r2SCAN run on FeCoPd4Cu10 in C2/m, #12, lattice fixed to that of FeCoPd4Ni10 finished: N(E) within ~0.4 eV of EF = 0.511 states/eV per atom, near-EF spin polarization = -37.53 %, largest local magnetic moment (spin contribution) = 3.045 Bohr magnetons
WC run on Ta6MoW4Ru in Imm2, #44 finished: N(E) within ~0.4 eV of EF = 0.556 states/eV per atom
r²SCAN+D3(BJ) run on Bi8TeSe3P2 in Pm finished: N(E) within ~0.4 eV of EF = 0.335 states/eV per atom
rev-vdW-DF2 run on V4AgAuS8 in Cm, #8, under 4.5 GPa finished: N(E) within ~0.4 eV of EF = 0.576 states/eV per atom